Simulation summary

Crystal & Case & Method & Result \\
\hline
the intermediate in the aqueous oxidation of the Si-Si bond of SiH3-SiH3 (a cluster model of silicon) by HO2⁻ & 4 further explicit waters, etchant at 1 mol/L, multistep oxidation; at this point: adduct & ωB97M-V/SMD//B3LYP-D4 & Si-Si Wiberg bond order (bond to the leaving group) 0.97; intrinsic atomic orbital charge on the central Si 0.52 e; intrinsic atomic orbital charge on the leaving Si 0.33 e; Si-O Wiberg bond order (new bond) 0.31 \\
second TS in the oxidation of the Si-Si linkage of the Si(OH)₃-SiH₂OH Si cluster by H₂O₂ in aqueous solution & 3 further explicit waters, etchant at 1 mol/L, multistep oxidation; at this point: H transfer & ωB97M-V/SMD//B3LYP-D4 & Si-Si Wiberg bond order (bond to the leaving group) 0.81; intrinsic atomic orbital charge on the central Si 1.50 e; intrinsic atomic orbital charge on the leaving Si 0.73 e \\
the third intermediate in the aqueous oxidation of the Si-Si bond of SiF3-SiF3 (a cluster model of silicon) by peracetic acid & 3 further explicit waters, etchant at 1 mol/L, multistep oxidation; at this point: with the bond whole & ωB97M-V/SMD//B3LYP-D4 & Si-Si Wiberg bond order (bond to the leaving group) 0.77; intrinsic atomic orbital charge on the central Si 1.52 e; intrinsic atomic orbital charge on the leaving Si 1.59 e \\
the first transition state in the aqueous cleavage of the Si-Si bond of SiH(SiH3)2-SiH3 (a cluster model of silicon) by HF2⁻ & 6 further explicit waters, etchant at 1 mol/L, associative path; at this point: Si-F forms & ωB97M-V/SMD//B3LYP-D4 & Si-Si Wiberg bond order (bond to the leaving group) 0.89; intrinsic atomic orbital charge on the central Si 0.22 e; intrinsic atomic orbital charge on the leaving Si 0.25 e; Si-F Wiberg bond order (forming bond) 0.16 \\